{"formula": "Ni5Sn", "sg": "Cmmm, orthorhombic", "xc": "LDA", "electronic density of states near the Fermi level (within about 0.2 eV) [states/eV per atom]": 1.431, "max. atomic spin moment ms [μB]": 0.000}
{"formula": "TaHf2Mo3Al2", "sg": "C2, monoclinic", "xc": "GGA-PBEsol", "electronic density of states near the Fermi level (within about 0.2 eV) [states/eV per atom]": 1.094, "modulus of rigidity (Hill average) [GPa]": 58.16, "modulus of elasticity (Hill average) [GPa]": 157.1, "Poisson's ratio from the Hill-averaged bulk and shear moduli": 0.350, "speed of sound (longitudinal, polycrystalline) [km/s]": 4.814, "polycrystalline transverse sound velocity [km/s]": 2.310}
{"formula": "Fr2RhF5", "sg": "P4/mmm, tetragonal", "xc": "GGA-PBEsol", "electronic density of states near the Fermi level (within about 0.2 eV) [states/eV per atom]": 0.824, "degree of spin polarisation around EF [%]": -16.21, "modulus of rigidity (Hill average) [GPa]": 12.81, "modulus of elasticity (Hill average) [GPa]": 32.76, "elastic stiffness constant C11 [GPa]": 34.30, "elastic stiffness constant C12 [GPa]": 10.02}
{"formula": "SrPt2Cu3", "sg": "P6/mmm, hexagonal", "case": "same cell size and shape as SrPt2Au3", "xc": "GGA-PBEsol", "electronic density of states near the Fermi level (within about 0.2 eV) [states/eV per atom]": 0.419, "isotropically averaged Drude plasma energy [eV]": 4.817, "in-plane Drude plasma frequency [eV]": 4.328, "Drude plasma energy ħω_p along the c axis [eV]": 5.671, "direction-averaged ρλ [10⁻¹⁶ Ω m²]": 14.67, "product of resistivity and electron mean free path in the ab plane [10⁻¹⁶ Ω m²]": 17.36}
{"formula": "HgO", "sg": "R3m, rhombohedral", "case": "same cell size and shape as CdO", "xc": "GGA-PBEsol", "electronic density of states near the Fermi level (within about 0.2 eV) [states/eV per atom]": 0.110}
{"formula": "AgCu5", "sg": "P4/mmm", "case": "+1.5% uniaxial strain along [110], other dimensions held", "xc": "r2SCAN+SOC", "electronic density of states near the Fermi level (within about 0.2 eV) [states/eV per atom]": 0.292, "energy relative to the unstrained structure [meV per atom]": 1.841, "longitudinal stress in uniaxial tension (+) or compression (−) [GPa]": 2.900}
{"formula": "AlB3P4", "sg": "R3m, rhombohedral", "xc": "GGA-PBEsol", "electronic density of states near the Fermi level (within about 0.2 eV) [states/eV per atom]": 0.124}
{"formula": "Hf2ZrNbN4", "sg": "Pmmm, orthorhombic", "xc": "vdW-DF-cx", "electronic density of states near the Fermi level (within about 0.2 eV) [states/eV per atom]": 0.332}
{"formula": "YIrAl", "sg": "P-62m, hexagonal", "xc": "LDA (VWN)", "electronic density of states near the Fermi level (within about 0.2 eV) [states/eV per atom]": 0.725}
{"formula": "Ba2Zn", "sg": "Amm2, orthorhombic", "case": "same cell size and shape as Ba2Au", "xc": "r²SCAN", "electronic density of states near the Fermi level (within about 0.2 eV) [states/eV per atom]": 0.956, "mean carrier speed at the Fermi energy [10⁵ m/s]": 2.733, "isotropically averaged Drude plasma energy [eV]": 2.250, "direction-averaged ρλ [10⁻¹⁶ Ω m²]": 32.38}
{"formula": "NbVAu2", "sg": "P4/mmm, tetragonal", "case": "(110)-plane biaxial strain: -1.5%", "xc": "LDA", "electronic density of states near the Fermi level (within about 0.2 eV) [states/eV per atom]": 1.118, "mean carrier speed at the Fermi energy [10⁵ m/s]": 3.251}
{"formula": "Ni3C", "sg": "R-3c, rhombohedral", "xc": "LDA", "electronic density of states near the Fermi level (within about 0.2 eV) [states/eV per atom]": 0.641}
{"formula": "VS2", "sg": "R3m, rhombohedral", "case": "-3.6% strain along [1-100], no Poisson relaxation", "xc": "r2SCAN+rVV10", "electronic density of states near the Fermi level (within about 0.2 eV) [states/eV per atom]": 0.191, "mean carrier speed at the Fermi energy [10⁵ m/s]": 1.727, "degree of spin polarisation around EF [%]": -62.34, "max. atomic spin moment ms [μB]": 0.919, "energy relative to the unstrained structure [meV per atom]": 13.84, "longitudinal stress in uniaxial tension (+) or compression (−) [GPa]": -7.193}
{"formula": "La3Zn2Ga", "sg": "Cmmm, orthorhombic", "xc": "HSE", "electronic density of states near the Fermi level (within about 0.2 eV) [states/eV per atom]": 0.860}
{"formula": "Nb6InSn", "sg": "Pm-3", "xc": "r²SCAN", "electronic density of states near the Fermi level (within about 0.2 eV) [states/eV per atom]": 1.448}
{"formula": "SrPt3Tl2", "sg": "P6/mmm, hexagonal", "xc": "HSE", "electronic density of states near the Fermi level (within about 0.2 eV) [states/eV per atom]": 0.271, "modulus of rigidity (Hill average) [GPa]": 46.49, "modulus of elasticity (Hill average) [GPa]": 122.0, "elastic stiffness constant C11 [GPa]": 160.7, "elastic stiffness constant C12 [GPa]": 61.32, "elastic stiffness constant C13 [GPa]": 78.39}
{"formula": "rutile-type RuO2", "case": "(110)-plane biaxial strain: +2%", "xc": "r2SCAN+SOC", "electronic density of states near the Fermi level (within about 0.2 eV) [states/eV per atom]": 0.512, "energy relative to the unstrained structure [meV per atom]": 17.06, "avg. in-plane stress (+ = tension) [GPa]": 12.67}
{"formula": "Hf2NbN2", "sg": "R-3m, rhombohedral", "xc": "r2SCAN+rVV10", "electronic density of states near the Fermi level (within about 0.2 eV) [states/eV per atom]": 0.384}
{"formula": "B4AlSb3As2", "sg": "Imm2, orthorhombic", "case": "uniaxial [001] strain of +1.5%", "xc": "HSE", "electronic density of states near the Fermi level (within about 0.2 eV) [states/eV per atom]": 0.030, "energy relative to the unstrained structure [meV per atom]": 1.736, "longitudinal stress in uniaxial tension (+) or compression (−) [GPa]": 2.194}
{"formula": "Si3CSn2", "sg": "Imm2", "case": "-0.75% biaxial strain in the (100) plane", "xc": "HSE03", "electronic density of states near the Fermi level (within about 0.2 eV) [states/eV per atom]": 0.073, "energy relative to the unstrained structure [meV per atom]": 1.303, "avg. in-plane stress (+ = tension) [GPa]": -1.465}
{"formula": "La2Ag2ZnHgGa4", "sg": "C222", "xc": "rVV10+U", "electronic density of states near the Fermi level (within about 0.2 eV) [states/eV per atom]": 0.407}
{"formula": "PtCuAl2", "sg": "Fm-3m, cubic", "xc": "GGA-PBEsol", "electronic density of states near the Fermi level (within about 0.2 eV) [states/eV per atom]": 0.215, "mean carrier speed at the Fermi energy [10⁵ m/s]": 11.47, "modulus of rigidity (Hill average) [GPa]": 38.19, "modulus of elasticity (Hill average) [GPa]": 106.6, "elastic stiffness constant C11 [GPa]": 178.5, "elastic stiffness constant C12 [GPa]": 165.2}
{"formula": "Nb3In", "sg": "Cmmm", "xc": "LAK", "electronic density of states near the Fermi level (within about 0.2 eV) [states/eV per atom]": 0.900, "mean carrier speed at the Fermi energy [10⁵ m/s]": 4.417}
{"formula": "Si5Ge3Sn2", "sg": "R3m, rhombohedral", "case": "external pressure of 4 GPa", "xc": "SCAN+rVV10", "electronic density of states near the Fermi level (within about 0.2 eV) [states/eV per atom]": 0.074}
{"formula": "Hf2Ta2Al3", "sg": "P6/mmm, hexagonal", "xc": "r²SCAN", "electronic density of states near the Fermi level (within about 0.2 eV) [states/eV per atom]": 0.617}
{"formula": "Ca2LaInN", "sg": "P4/mmm, tetragonal", "xc": "LDA", "electronic density of states near the Fermi level (within about 0.2 eV) [states/eV per atom]": 0.960}
{"formula": "Ag4NiZn3", "sg": "P4/mmm, tetragonal", "xc": "GGA-PBEsol", "electronic density of states near the Fermi level (within about 0.2 eV) [states/eV per atom]": 0.402}
{"formula": "ZrZnIn", "sg": "P63/mmc, hexagonal", "xc": "r2SCAN+rVV10", "electronic density of states near the Fermi level (within about 0.2 eV) [states/eV per atom]": 0.804}
{"formula": "Cu2STe", "sg": "P-4m2, tetragonal", "case": "(100)-plane biaxial strain: +2.4%", "xc": "HSE", "electronic density of states near the Fermi level (within about 0.2 eV) [states/eV per atom]": 0.491, "mean carrier speed at the Fermi energy [10⁵ m/s]": 5.537}
{"formula": "D019 MoIr3", "case": "(0001)-plane biaxial strain: +0.75%", "xc": "TPSS", "electronic density of states near the Fermi level (within about 0.2 eV) [states/eV per atom]": 0.610}
{"formula": "ZnZr3", "sg": "P-6m2", "xc": "MS-PBEl", "electronic density of states near the Fermi level (within about 0.2 eV) [states/eV per atom]": 1.007, "mean carrier speed at the Fermi energy [10⁵ m/s]": 3.206}
{"formula": "Sr2MnO2Cl2", "sg": "I4/mmm, tetragonal", "xc": "PBEsol+SOC", "electronic density of states near the Fermi level (within about 0.2 eV) [states/eV per atom]": 0.304, "max. atomic spin moment ms [μB]": 4.067, "maximum absolute local orbital moment [μB]": 0.008}